formula, space group, system, functional, remark, result, measured
CoZr₅Sb₃, P6₃/mcm, -, PBE, -, largest on-site spin moment 0.000 μ_B, -
cubic TiPbO₃, Pm-3m, Pmmm prior to relaxation, PBE, -, formation energy -2.3 eV atom⁻¹, "TiPbO3 (tetragonal, P4mm): formation enthalpy -1145.2 kJ/mol (298 K)"
SnCdO₃, R3m, -, LDA, doubtful: it includes the strain energy of another functional's geometry, formation energy -1.6 eV atom⁻¹, -
WHfTaC₃, I4mm, -, PET-OMat-S (machine-learned potential), -, bulk modulus 291 GPa, -
PbZnPAs, P3m1, -, MACE-MPA-0 (machine-learned potential), -, V/N 26 Å^3/atom, -
MnSb₂F₁₂, -, "2D slab, uniaxial strain of +1.5% in the sheet plane, transverse to the shortest primitive vector", r2SCAN, -, net spin moment 0.3 μB/atom, -
Bi₃Tl₂Pt₄Br₃, -, "2D slab, using the Pt₄Tl₂Bi₃I₃ cell parameters", HSE06@PBE, -, calculated band-gap energy 1.7 eV, -
EuBaSi₄, P-3m1, -, PBE, -, lowest optical-branch frequency at the BZ center (negative for an imaginary mode) 74.39 cm^-1, -
AlGaScN₃, I4mm, using the ScInAlN₃ cell parameters, mBJ, -, reciprocal of the direction-averaged inverse hole effective mass 0.419 m₀, -
ZrTi₂Ba₃O₉, Cmmm, (001)-plane biaxial strain: -1.6%, revTPSS, -, electron band mass 0.62 m₀, -
Ba2GeO4, Pnma, at 6 GPa, rigid-ion Morse (force field), -, V/N 16 Å^3/atom, -
Pt₄YB, P6/mmm, using the YNi₄B cell parameters, LAK, -, mean density of states in a window of roughly ±0.4 eV centred on E_F 0.262 states/eV per atom, -
W3MoGe3Si5, P4mm, -1.2% biaxial strain in the (001) plane, PBEsol, -, a 3.200 Å; c lattice constant 16.03 Å; ρ_calc 10.17 g/cm3; mean NN distance 2.612 Å; minimum first-shell distance around Si 2.601 Å; d_max from Si to its first coordination shell 2.740 Å, -
Al₂Mg₂Ba, Cm, -, PBE, -, V/N 28 Å^3/atom, -
La₂GeSiO₇, Cm, -, SevenNet-0 (machine-learned potential), -, V/N 16 Å^3/atom, -
HgV2S4, Fd-3m, -, LDA, -, net spin moment 0.6 μB/atom, -